amorphous InGaZnO<sub>4</sub> quenched at 3 K/ps, Zn atom (bonded to 4 O; 2.27 Å from the defect) at interstitial H (charge -1; as H on metal; nearest metals In at 1.8 Å, Zn at 1.9 Å, Zn at 2.1 Å, Zn at 2.3 Å and In at 3.2 Å); r²SCAN (remark: such values missed their lab check; a learned potential made the glass; usually not the lowest form at this charge; includes a lasting rearrangement of the glass; the sign means little, as η is near 1); zinc-67 quadrupolar coupling C_Q -21.7 MHz; quadrupolar asymmetry parameter η<sub>Q</sub> 0.92